First-principles data

Formula  Case  Method  Remark  Result
clean α-Al2O3(0001)  surface Al atom (bonded to 3 O, and to N of the adsorbate; 0.4 Å above the adsorbate-free surface's top heavy atom) beside intact adsorbed SiH2(NMe2)2, adsorption density 0.73 nm⁻²  r²SCAN ΔSCF on r²SCAN+rVV10 geometries  its lab check passed, but had no case like this; partly dissociated, with a bond stretched by over 18%; its calibration, in a metal, may not carry over; a bond of the surface opens  core-level Al 2p3/2 binding energy (from the vacuum level of the adsorbate-free surface, calibrated to one measured line) 78.38 eV
AlN (0001) face with adsorbed fluorine (F/top-layer Al atomic ratio = 0.75)  surface Al atom (bonded to F and 2 N, and to F of the adsorbate; 1.8 Å below the adsorbate-free surface's top heavy atom) beside reacted CF2 (split into C (on Al and N) and 2 × F (on Al)), adsorption density 1.00 nm⁻²  r²SCAN ΔSCF on r²SCAN+rVV10 geometries  its lab check passed, but had no case like this; the slab has an unscreened polarization field; the slab's own field lowers the top's lines by roughly 0.55 eV against the substrate's; its calibration, in a metal, may not carry over; other products may be lower  core-level Al 2p3/2 binding energy (from the vacuum level of the adsorbate-free surface, calibrated to one measured line) 80.81 eV
bare Al(111)  surface Al atom (bonded to 6 Al, and to Cl of the adsorbate; 0.4 Å above the adsorbate-free surface's top heavy atom) beside reacted Si2Cl6 (split into Cl5Si2 (on Al) and Cl (on Al)), coverage 0.91 per nm²  RPBE ΔSCF on r²SCAN+rVV10 geometries  its lab check passed, but had no case like this; other products may be lower  core-level Al 2p3/2 binding energy (from the Fermi level, calibrated to one measured line) 73.04 eV; core-level Al 2p3/2 binding-energy shift (relative to the substrate's own line) 0.40 eV